DFT results

O_i in δ′-strontium metasilicate was studied in r²SCAN with HSE06 band edges (remark: further charges may be stable), where its transition level above valence band (0/-1) equals 2.76 eV, its transition level below conduction band (0/-1) equals 3.75 eV, its transition level above valence band (-1/-2) equals 3.14 eV and its transition level below conduction band (-1/-2) equals 3.36 eV.
Within r²SCAN with HSE06 band edges, Be_i in HgBeS2 [I-42d] (under the most favorable growth conditions for the defect) is found to have a formation energy with Fermi level at valence band top (charge +2) of -0.30 eV and a formation energy with Fermi level at valence band top (charge 0) of 4.00 eV.
Within r²SCAN+rVV10 on a learned potential's paths, interstitial tin (Sn_i) diffusion in ordered Sn0.5Ge0.5Te [R3m] (ion charge: 2, path: the easiest) is found to have a migration barrier of 0.24 eV.
Within DFT-HSE06, a (11-1)-oriented Sr4MoO6 surface [C2/c] (Sr2O2-terminated, with Sr beneath, from the bulk band edges) is found to have an electron affinity of 0.55 eV.
The (01-1) surface of KNaFeSi4O10 [P-1] (ending in O over Fe) was studied in r²SCAN+U, where its empty surface states below conduction bottom equals 0.45 eV and its tensile surface stress averaged over directions equals 0.6 N/m.
Within r²SCAN with HSE06 band edges, V_Rb in RbBS3 [P21/c] (under the most favorable growth conditions for the defect) (remark: further charges may be stable) is found to have a formation energy with Fermi level at valence band top (charge 0) of 0.70 eV and a formation energy with Fermi level at valence band top (charge -1) of 1.59 eV.
Al_Ge in barium tetragermanate [P321] (Wyckoff position 1a (0, 0, 0)) was studied in r²SCAN with HSE06 band edges, where its transition level above valence band (0/-1) equals 1.71 eV and its transition level below conduction band (0/-1) equals 3.49 eV.
The (110) surface of Na2SrMg(PO4)2 [C2/c] (ending in O (out of NaPO2) over O, NaPO, NaPO (out of NaPO2) and O) was studied in DFT-r2SCAN, where its outer atoms move out from slab middle (O) equals -0.36 Å.